Simulation summary

PBE+D3 run on ordered In0.75Ga0.25Se (Pm, #6), 2D form, 2-layer slab finished: CBM effective mass = 0.15 m₀
r²SCAN+rVV10 run on Sn2AsBr (Pmn21) finished: CBM effective mass = 0.24 m₀
r2SCAN meta-GGA run on BiSbSeTe2 (Pm, #6), 2D form, 2-layer slab finished: CBM effective mass = 0.14 m₀
DFT (PBEsol) run on Cl6Cs2GeSn (P4/mmm, #123) (remark: doubtful: the gap is so narrow that the bands may be inverted) finished: CBM effective mass = 0.12 m₀